Simulation summary

crystal & symmetry & system & theory & remark & result \\
\hline
hydrogenated amorphous silicon carbonitride (SiCN:H) with 39% H (modelled as Si36N22C28H54) & - & reaction Si-C + HBr → Si-Br + H-C of one molecule with one Si-C bond, at one 1.89 Å bond picked for a low transition state, with the attacked Si bonded to 1 H, 2 N and 1 C, and the leaving C to 1 H and 3 Si at angles of 99°, 112° and 124° to the bond & PBE0-D3(BJ) on r2SCAN+rVV10 geometries & not checked against measurements; the glass is a bond-switching model & energy of the pre-reaction complex relative to the gas-phase molecule and the bare glass -0.53 eV \\
BN & F-43m & vacancy of B next to a vacancy of N, charge +2, spin 1, about C3v symmetry & r2SCAN on HSE06 geometries & - & N↑ − N↓ summed over all B atoms -0.05 electrons; N↑ − N↓ summed over all N atoms 2.05 electrons \\
tetragonal HfO₂:Zr (P42/nmc, Zr at 75% of cations) & - & cell and ions relaxed to zero stress, single Zr₂₄Hf₈O₆₄ SQS cell & r2SCAN+rVV10 & - & smallest pseudocubic lattice constant 5.073 angstrom; bpc (apc ≤ bpc ≤ cpc) 5.073 angstrom; longest pseudocubic lattice parameter 5.195 angstrom \\
wet-etch step in which HF and H₃O⁺ in water jointly break the In-N bond of the InN cluster model In(OH)F(H₂O)-NHIn(OH)₂(H₂O) & - & extra explicit H2O: 3, etchant: 1 mol/L, preassociated, pathway: metal binds incoming ligand first & LC-ωPBE-D3(BJ)/SMD//B3LYP-D4 & this method missed its lab check; includes the metal's uptake of water; the metal may hold too few waters; forms with a further bridge, which can be much lower, were left out & ΔG of the reactant complex vs. separated reactants (25 °C) -95.1 kJ/mol; ΔG of TS1 for In-F bond formation at 25 °C with respect to the separate reactants -85.6 kJ/mol; Gibbs free energy of the intermediate (bond intact, new non-water ligand on the metal) relative to the separated reactants at 25 °C -116.4 kJ/mol; Gibbs free energy of TS2 (In–N bond cleavage with H transfer) relative to the separated reactants at 25 °C -33.5 kJ/mol; ΔG(separated reactants → product complex) at 25 °C -121.3 kJ/mol \\
gaseous CH3OCH2CHCH3 & - & - & ωB97M-V//ωB97X-D3(BJ) & not checked against measurements & adiabatic electron affinity (AEA) with the anion as a loose complex of fragments 1.12 eV \\
Y2Rh3Ge & R-3m & - & TASK & not checked against measurements & ρ₀λ product along a (constant mean free path approximation) 19.6 ×10⁻¹⁶ Ω m²; ρλ along the c axis at constant λ 8.54 ×10⁻¹⁶ Ω m²; orientation-averaged ρ₀λ figure of merit in the constant-mean-free-path approximation 13.7 ×10⁻¹⁶ Ω m² \\
amorphous InGaZnO4 of low density (5.53 g/cm³) & - & O atom (bonded to 4 In; 3.18 Å from the defect) at an O vacancy holding two H (charge +2; as one H on metal and a hydroxyl; the missing O was bonded to 2 In and 2 Zn; nearest metals In at 1.9 Å, In at 2.1 Å, Zn at 2.4 Å, Zn at 3.1 Å and Ga at 3.6 Å) & HSE06 on r2SCAN geometries & such values missed their lab check; a learned potential made the glass & ¹⁷O quadrupolar coupling constant C_Q 2.26 MHz \\
amorphous SiO₂ surface with an OH density of 4.1 nm⁻² & - & reaction O-H* + Ru(EtCp)2 → O-Ru(EtCp)* + EtCpH (Ru(EtCp)2 = bis(ethylcyclopentadienyl)ruthenium) at a full inhibitor layer of trimethoxy(phenyl)silane (bound by SiPh(OMe)3 + H* → SiC8H11O2* + CH4O; 2.1 per nm²), less one molecule per cell,, slab cell with a surface area of 1.45 nm² & ωB97M-V//r2SCAN+rVV10 & not checked against measurements; one patch of a glass that a learned potential made; the reference layer relaxed to a lower form; the slab has a lower form & transition-state level, with the zero of energy at the separated reactants 1.11 eV; activation energy from the adsorbed state 2.20 eV; reaction energy to the adsorbed products, relative to the separated reactants 0.44 eV; ΔE_rxn (separated reactants → separated products) 2.05 eV \\
AlHMe2 adsorbed on a free monolayer of MoS2 & - & 0.72 intact molecules per nm² & r2SCAN+rVV10 & not checked against measurements; counts from the monomer, though the vapour can be largely dimers & adsorption energy E_ads (negative = exothermic) -0.58 eV \\
ruthenium & P6₃/mmc, no. 194 & tellurium on the ruthenium sublattice at the γus configuration for (0001) slip by 1/3[1-100] & PBEsol on r2SCAN geometries & not checked against measurements; the reference site may not be converged & ΔE_seg (site adjacent to the fault plane, nearest position, negative = segregation favored) -0.854 eV \\
Si(001)-(2×1):H surface with SB steps of the rebonded type, bare only at the reaction site & - & reaction SiH3Cl(g) → SiH2Cl* + H* (dissociative adsorption) at two neighbouring rebonded atoms at a step's foot (bare Si and bare Si), lateral cell area of 4.73 nm² & HSE06-D3(BJ)//r2SCAN+rVV10 & r2SCAN+rVV10 missed its lab check on barriers; a barrierless path may exist & activation barrier relative to the adsorbed state 0.02 eV; ΔE‡ measured from the infinitely separated reactants -0.44 eV; energy barrier of the reverse step 2.28 eV; overall activation energy, largest rise from any state to a later one 0.02 eV \\
gas-phase reaction e + Ru(OH)₄ → OH⁺ + Ru(OH)₃ + 2e & - & - & CCSD(T)//ωB97X-D3(BJ) & not checked against measurements & thermodynamic threshold (T = 0 K) 15.85 eV \\
Si0.5Ge0.5(100)-(2×1), with one H on each dimer atom & - & reaction Ge-H* + Si2H6 → Ge-SiH3* + SiH4, 1.22 nm² cell, gas at 10 Pa & transition-state theory on rev-vdW-DF2//r2SCAN+rVV10 & this method missed its lab check on sticking probabilities; one random arrangement of the alloy; with estimated vibrations & log10 of the net rate per site in s⁻¹ at 150 °C, ignoring competing reactions -19.2; log10 of the net rate per site in s⁻¹ at 250 °C, ignoring competing reactions -15.4; log10 of the net rate per site in s⁻¹ at 350 °C, ignoring competing reactions -12.7; log10 of the net rate per site in s⁻¹ at 450 °C, ignoring competing reactions -10.7 \\
a-InGaZnO (In:Ga:Zn = 10:1:1) & - & In atom (bonded to 5 O; 2.63 Å from the defect) at interstitial H (charge +1; as a hydroxyl; nearest metals Zn at 2.2 Å, In at 2.5 Å, In at 2.6 Å, In at 2.7 Å and In at 2.9 Å) & r2SCAN & not checked against measurements; a learned potential made the glass; without the cell's charged background, about 0.2 eV higher per unit of positive charge; with the core hole its sign may differ & initial-state In 1s binding energy relative to the average for indium in the defect-free film 0.04 eV; initial-state chemical shift of the In 1s XPS binding energy from the same atom's defect-free value 0.07 eV \\
bare amorphous Al2O3 & - & reaction HfCl4 → HfCl3* + Cl* at a full inhibitor layer of (dimethylamino)trimethylsilane (bound by SiMe3(NMe2) → SiC4H12N* + CH3*; 0.9 per nm²), 1.11 nm² cell & optB88-vdW//r2SCAN+rVV10 & not checked against measurements; an unconfirmed saddle; one patch of a glass that a learned potential made & transition-state level, with the zero of energy at the separated reactants -1.69 eV; activation energy from the adsorbed state 0.67 eV; change in transition-state energy due to the inhibitor (inhibited − uninhibited, most favorable site on each) 0.73 eV \\
reaction of the F⁻ anion with Zr(OH)₂F–OZr(OH)₃ (model compound for ZrO₂) that cleaves the Zr–O linkage in water & - & 3 addl. explicit H2O, 1 M etchant, alt. path (not lowest found), ligand association at the metal first & ωB97M-V/SMD//B3LYP-D4 & this method missed its lab check; the metal has fewer neighbors than in many solids, so may react far more easily than its film; the metal may hold too few waters; ωB97M-V's barriers on metals are below measured ones; forms with a further bridge, which can be much lower, were left out & effective activation Gibbs energy at 25 °C (maximum rise above the lowest preceding minimum, reactants included) 56.5 kJ/mol \\